PET-OMAD-S (machine-learned potential) predicts that Ag2GaAlS4 (I-4) (+2.4% biaxial strain in the (001) plane, other dimensions held) (remark: without LO-TO splitting) has an ω_max(Γ) of 395 1/cm.
SevenNet-0+D3(BJ) (machine-learned potential) gives BaSbCl (Cc) (remark: doubtful: it relaxed to a cell whose proportions differ from the given one's by over 8%; without LO-TO splitting) an ω_max(Γ) of 174 1/cm.
PBEsol gives SrMg (Pm-3m) (on the lattice of SrCd) (remark: without LO-TO splitting) an ω_max(Γ) of 199 1/cm.
PET-OMAD-S (machine-learned potential) gives TaWC₂ (P4/mmm) (-0.75% biaxial strain in the (001) plane) (remark: without LO-TO splitting) an ω_max(Γ) of 606 1/cm.